Simulation summary

Compound  Space group  System  Method  Remark  Result
bulk crystalline ZrF$_{4}$  C2/c  etch reaction ZrF4(s) + TMEDA(g) → ZrF4(TMEDA)(g) (TMEDA = tetramethylethylenediamine)  RPBE//r2SCAN+rVV10  only r2SCAN+rVV10 has a lab check's verdict  overall reaction energy, normalized per atom removed -0.52 eV
H loss from Si$_{3}$H$_{8}$* to give SiH$_{3}$SiH$_{2}$SiH$_{2}$* and H* on the Si-terminated (112) facet of tetragonal-phase MoSi$_{2}$ already carrying 12.1 O adatoms per nm²  -  surface cell area 1.24 nm²  RPBE//rev-vdW-DF2  not checked against measurements; the surface itself rearranges; the layer has a lower arrangement that the search missed; may include a further rebuilding of the surface  reaction energy with each species adsorbed separately -0.20 eV